With DD-PBE0 on HSE06 geometries, we obtain for interstitial N in wurtzite GaN in P63mc (charge +2, spin 1/2, about C1 symmetry, nucleus: Ga with 4 N at 1.87 to 2.12 Å, 2.12 Å from the atom with the most spin) (remark: the isotropic part lacks core polarization) a Fermi contact term for ⁶⁹Ga of -6.26 MHz and a ⁶⁹Ga anisotropic hyperfine parameter b (A∥ = a + 2b) of 2.17 MHz.